DFT results

Crystal & System & Functional & (2−/3−) CTL above the VBM [eV] & (2−/3−) CTL below the CBM [eV] \\
\hline
wolframite-type GaO$_{4}$Ta & W atom occupying a Ta lattice site & DD-RSH-CAM & 5.81 & 0.54 \\